{"compound": "AuCu3-type Tl3Y", "system": "(111) surface plane, 5.4 Å thick film", "method": "PBEsol", "work function [eV]": 3.62}
{"compound": "Zn3MgS2Se2", "space_group": "P3m1", "system": "Al dopant on a Zn site (Al_Zn) (site 4 of 6), sublattice concentration 1/18", "method": "HSE06", "theoretical widest gap near the Fermi level [eV]": 2.265, "theoretical gap between filled and empty levels [eV]": 0.000}
{"compound": "Mo2CoNi", "space_group": "P4/mmm", "system": "neutral Co-on-Mo antisite, 32-atom cell, from the pure elements", "method": "GAM", "remark": "doubtful: it includes the strain energy of another functional's geometry", "defect formation energy [eV]": 0.23}
{"compound": "Heusler AlNi2Hf", "system": "neutral Al-site vacancy (V_Al), 32-atom host supercell, chemical potentials taken from the elemental phases", "method": "r2SCAN", "defect formation energy [eV]": 3.32}